DFT results

Within RPA@r2SCAN, cubic intermetallic GaSnBi2 (Fm-3m) is found to have a formation energy of 0.2 eV atom⁻¹.
Within r2SCAN meta-GGA, tetragonal intermetallic TaCr4Al3 (P4/mmm) is found to have a DOS within ~0.2 eV of EF of 0.365 states/eV per atom, a spin polarisation of the electronic states near the Fermi level of -56.62 %, a maximum atom-resolved spin moment of 2.938 μ_B and an element-resolved orbital moment for the most magnetic element of -0.023 μ_B.
tetragonal intermetallic FeCo5Ga4 (P4/mmm) (+1.6% equibiaxial strain in (100)) was studied in PBEsol+DMFT, where its calculated Eg equals 0.0 eV.
tetragonal BaLi2O4Si (I-42m) (keeping the Li2BaGeO4 lattice) was studied in DD-r2SCANH, where its calculated Eg equals 7.9 eV.
Within MS0, tetragonal manganese ruthenium selenide (MnRuSe2) (P-4m2) (remark: doubtful) is found to have a DOS within ~0.2 eV of EF of 0.459 states/eV per atom, a mean magnitude of the group velocity on the Fermi surface of 4.367 10⁵ m/s, a spin polarisation of the electronic states near the Fermi level of 21.76 % and a maximum atom-resolved spin moment of 3.107 μ_B.
Within EV93, trigonal BrCaO6Rh (P312) is found to have a hole effective mass mh* harmonically averaged over directions of 1.789 m_0.
Within PET-MAD-S 1.6 (machine-learned potential), orthorhombic intermetallic BaPbBi2 (Cmcm) is found to have an incompressibility of 32 GPa.
rhombohedral FH4K5 (R-3m) was studied in vdW-DF, where its formation energy equals -0.9 eV atom⁻¹.
Within r2SCAN meta-GGA, cubic BaFeLuO6Sr (F-43m) (remark: doubtful) is found to have a hole effective mass mh* harmonically averaged over directions of 1.584 m_0.
Within DFT (PBEsol), rhombohedral Pb3SSe4Sn2 (R3m) (-4.5% equibiaxial strain in (0001)) is found to have an atomic volume of 26 Å^3/atom.
Within DFT (PBEsol), triclinic copper manganese oxide (CuMnO2) (P-1) (-2% equibiaxial strain in (001)) is found to have a total magnetic moment per atom of 0.0 μB per atom.
Within MS2, tetragonal intermetallic ZrNi2Cu (I4/mmm) is found to have a DOS within ~0.2 eV of EF of 0.407 states/eV per atom and a mean magnitude of the group velocity on the Fermi surface of 4.538 10⁵ m/s.
Within r2SCAN+rVV10, Sn4Te3SeH4I4 (R3m) is found to have an atomic volume of 27 Å^3/atom.
Within GAM, tetragonal Al2As3Ga2N (P-4m2) (+0.75% equibiaxial strain in (001)) is found to have a median optical transition energy of 4.431 eV.
monoclinic HfO4Sb (C2/m) was studied in MACE-MPA-0 (machine-learned potential) (remark: doubtful: it includes the strain energy of another functional's geometry), where its formation energy equals -2.2 eV atom⁻¹.
Within DFT (PBEsol), tetragonal intermetallic VCrPt6 (P4/mmm) is found to have a formation energy of -0.4 eV atom⁻¹.